Simulation summary

1. Al2O3 (amorphous, 7.2 surface F per nm²), surface Al atom (bonded to 4 O and F, and to O of the adsorbate; 1.7 Å below the adsorbate-free surface's top heavy atom) beside intact adsorbed hexafluoroacetylacetone (enol), at a coverage of 0.90/nm²: r2SCAN+rVV10 (remark: one small patch, and a learned potential made the glass; the surface is metastable, as it has a lower form) shortest Al–O bond length 1.82 angstrom, d_max(Al–O) 2.16 angstrom, Al–F bond length 1.83 angstrom, substrate–adsorbate bond distance d(Al–O) 1.86 angstrom